crystal, system, method, remark, result
bare Au(111), "ordered monolayer of the phosphonic acid C4H11O3P (R-PO(OH)2 → RPO3* + H2, R = butyl)", optB88-vdW on rev-vdW-DF2 geometries, "not checked against measurements; without the herringbone reconstruction; a small difference, which magnifies errors", energy change per molecule added on taking the packing density from 3.43 to 3.92 per nm² (negative if energy is released) 1.4 eV; energy change per molecule added on taking the packing density from 3.92 to 4.58 per nm² (negative if energy is released) 0.9 eV
bare rutile TiO2(110), "ordered monolayer of the phosphonic acid C7H9O3P (R-PO(OH)2 → RPO3H* + H*, R = benzyl, H* on a surface anion)", r2SCAN+rVV10 on rev-vdW-DF2 geometries, "not checked against measurements; sensitive to the slab's thickness; a small difference, which magnifies errors; at one density or more, protons moved, so the layer isn't quite the equation's product", energy change per molecule added on taking the packing density from 2.61 to 3.49 per nm² (negative if energy is released) -2.2 eV